First-principles data

C8H16N2O8S2 (space group P-1), at 6 GPa by r²SCAN+D3(BJ) (remark: doubtful: the cell isn't fully relaxed) -> harmonic mean of the directional hole effective masses 5.578 mₑ